Computed values

Rh3Ge2 (space group P-3m1); PBEsol; modulus of rigidity: 74 GPa; tensile modulus: 197 GPa
tetragonal BeCu$_2$SiS$_4$ (space group No. 121); r2SCAN; modulus of rigidity: 45 GPa; tensile modulus: 117 GPa
rhombohedral ordered Cs$_{0.75}$Rb$_{1.25}$SHI (space group No. 160); r2SCAN+rVV10; modulus of rigidity: 5 GPa; tensile modulus: 14 GPa
monoclinic MgSb$_2$ (space group No. 14); r2SCAN+rVV10; modulus of rigidity: 14 GPa; tensile modulus: 37 GPa
AgGeSbO5 (space group Pna21); r2SCAN+rVV10; modulus of rigidity: 41 GPa; tensile modulus: 104 GPa
tetragonal Th$_3$CrLu$_2$O$_{12}$ (space group No. 111); r2SCAN; modulus of rigidity: 59 GPa; tensile modulus: 158 GPa
rhombohedral IrRh$_3$P$_4$Te$_4$ (space group No. 146); r2SCAN; modulus of rigidity: 99 GPa; tensile modulus: 242 GPa
CaScAsF2 (space group P3m1); r2SCAN; modulus of rigidity: 38 GPa; tensile modulus: 98 GPa
Dy3GaO6 (space group Cmc21); r2SCAN; modulus of rigidity: 70 GPa; tensile modulus: 183 GPa
orthorhombic PtCoW (space group No. 44); r2SCAN; modulus of rigidity: 125 GPa; tensile modulus: 325 GPa
monoclinic GaLiAs$_4$ (space group No. 14); r2SCAN+rVV10; modulus of rigidity: 19 GPa; tensile modulus: 50 GPa
monoclinic WV$_2$Rb$_2$TeO$_{12}$ (space group No. 5); r2SCAN+U; modulus of rigidity: 46 GPa; tensile modulus: 118 GPa
trigonal Sc$_2$SbBr$_2$ (space group No. 164); PBEsol; modulus of rigidity: 10 GPa; tensile modulus: 26 GPa
rhombohedral CoMg$_{15}$O$_{16}$ (space group No. 166); r2SCAN+U; modulus of rigidity: 131 GPa; tensile modulus: 312 GPa
orthorhombic BeScB$_2$ (space group No. 63); r2SCAN; modulus of rigidity: 190 GPa; tensile modulus: 419 GPa
rhombohedral ordered In$_{0.5}$Al$_{0.5}$F$_3$ (space group No. 148); r2SCAN; modulus of rigidity: 38 GPa; tensile modulus: 80 GPa